DFT results

r²SCAN predicts that La7Ni5In6Ge3 in P-6 has a states at the Fermi level per eV per atom of its element (La 5d) of 0.69, a states at the Fermi level per eV per atom of its element (La 4f) of 0.068, a states at the Fermi level per eV per atom of its element (Ni 3d) of 0.29, a states at the Fermi level per eV per atom of its element (In 5s) of 0.019, a states at the Fermi level per eV per atom of its element (In 5p) of 0.38 and a states at the Fermi level per eV per atom of its element (Ge 4s) of 0.009.